formula  symmetry  case  method  remark  density of electronic states g(E) within roughly 0.4 eV on either side of the Fermi level [states/eV per atom]
ScBiRu2O6  R3  neutral O interstitial (O_i), 30-atom cell  r²SCAN  doubtful: the average over energy may be far from the value at the Fermi level itself, and can even change the other way  0.606